First-principles data

According to r²SCAN+rVV10, LaOS (space group Cmce) has a maximum acousto-optic figure of merit M2 for longitudinal waves of 2.58 10⁻¹⁵ s³/kg, a maximum n⁷p²/(ρv) for Brillouin scattering of 150.4 10⁻⁹ m² s/kg, a pressure coefficient of the mean refractive index of 6.03 10⁻³ per GPa and a largest stress-optical coefficient of 5.30 per TPa. At the r²SCAN+rVV10 level, Bi6MoO12 (space group R-3) shows a maximum acousto-optic figure of merit M2 for longitudinal waves of 109.04 10⁻¹⁵ s³/kg, a maximum n⁷p²/(ρv) for Brillouin scattering of 2041.9 10⁻⁹ m² s/kg, a pressure coefficient of the mean refractive index of 20.99 10⁻³ per GPa and a largest stress-optical coefficient of 64.6 per TPa. At the r²SCAN+rVV10 level, MgCd2Te3 (space group Cc) shows a maximum acousto-optic figure of merit M2 for longitudinal waves of 8.76 10⁻¹⁵ s³/kg, a maximum n⁷p²/(ρv) for Brillouin scattering of 24.8 10⁻⁹ m² s/kg, a pressure coefficient of the mean refractive index of -2.53 10⁻³ per GPa and a largest stress-optical coefficient of 46.2 per TPa. At the r²SCAN level, calcium ferrite-type CaAl2O4 (space group Pnma) shows a maximum acousto-optic figure of merit M2 for longitudinal waves of 0.24 10⁻¹⁵ s³/kg, a maximum n⁷p²/(ρv) for Brillouin scattering of 2.5 10⁻⁹ m² s/kg, a pressure coefficient of the mean refractive index of -0.51 10⁻³ per GPa and a largest stress-optical coefficient of 1.90 per TPa.